DFT results

La8CoNi2Ru [#10] by r2SCAN -> average Bader volume of La 30.7 Å³, average Bader volume of Co 27.9 Å³, average Bader volume of Ni 30.6 Å³, average Bader volume of Ru 34.7 Å³
Ca4Mg3In2 [#164] by r2SCAN -> average Bader volume of Ca 17.0 Å³, average Bader volume of Mg 29.1 Å³, average Bader volume of In 53.8 Å³